When the bond scission of adsorbed N(CH3)2 that gives CH3NCH2* and H* on copper (111) is calculated with optB88-vdW//rev-vdW-DF2 (remark: not checked against measurements), the reaction energy at infinite separation of the adsorbed species is 0.19 eV.
We ran HSE06-D3(BJ)//r²SCAN+rVV10 on the reaction BH3(g) → BH2* + H* (dissociative adsorption) at two top atoms that surface each other across a trough (bare Si and bare Si) on otherwise H-covered Si(110) (1.25 nm² cell) (remark: not checked against measurements) and found that its reaction energy from separated reactants to product is -2.20 eV.
When the reaction [C4H9S]* + HfCl4 → Cl* + [C4H9S]HfCl3 at a full inhibitor layer of butanethiol (bound by BuSH → C4H9S* + ½ H2; 5.7 per nm²), less one molecule per cell, on pristine Ru(0001) (1.57 nm² supercell) is calculated with r²SCAN+rVV10 (remark: not checked against measurements; the separated products may be too high), the energy of the separated products relative to the separated reactants is 0.89 eV.
When the reaction O-H* + Ru(cymene)(chd) → O-Ru(chd)(cymene·H)* (Ru(cymene)(chd) = (1,3-cyclohexadiene)(p-cymene)ruthenium) at a full inhibitor layer of bis(dimethylamino)dimethylsilane (bound by SiMe2(NMe2)2 + H* → SiC4H12N* + C2H7N; 0.7 per nm²) on methylated amorphous SiO2 with 2.8 Si-CH3/nm² and 1.4 OH/nm² (model of SiOCH) (1.45 nm² supercell) is calculated with rev-vdW-DF2//r²SCAN+rVV10 (remark: not checked against measurements; one patch of a glass that a learned potential made; the slab may have a lower form), the reaction energy with the products still adsorbed, referenced to the separated reactants is 0.36 eV.
We ran rev-vdW-DF2//r²SCAN+rVV10 on the etch step *Rh + *F → RhF(g) (the Rh is an adatom, and takes F from the terrace) on Rh(111) with a terrace F coverage of 1.0 nm⁻² (0.99 nm² surface cell) (remark: not checked against measurements; its electronic state is in doubt; r2SCAN+rVV10's magnetism here may be an artefact; the open-shell product is less sure) and found that its ΔEr for forming the separated products is 3.82 eV, its product desorption energy is 3.97 eV and its negative of the adsorption energy of the gaseous product in its most stable adsorbed form found is 4.46 eV.
When CNH2(a) → CNH(a) + H(a) on the Si-terminated (10-12) face of NbSi2 is calculated with r²SCAN+rVV10//rev-vdW-DF2 (remark: not checked against measurements; the surface itself rearranges), the reaction energy at infinite separation of the adsorbed species is -0.54 eV.
When the reaction CoCp(CO)2 → Co(C5H5)(CO)* + CO* (dissociative adsorption) on bare Ir(111) (1.02 nm² cell) is calculated with r²SCAN+rVV10 (remark: not checked against measurements; other bonds change too), the reaction energy from separated reactants to product is -4.43 eV.
We ran r²SCAN+rVV10//rev-vdW-DF2 on the reaction CHOH* → CH* + OH* on Mo(111) (remark: not checked against measurements) and found that its reaction energy at infinite separation of the adsorbed species is -1.91 eV.